| compound | symmetry | method | calculated band gap [eV] |
|---|---|---|---|
| Ca2Cu2Sn | C2/c | HSE | 0.00 |
| Ta2O3(TeO3)2 | P21/c | GW (G₀W₀@HSE06) | 5.60 |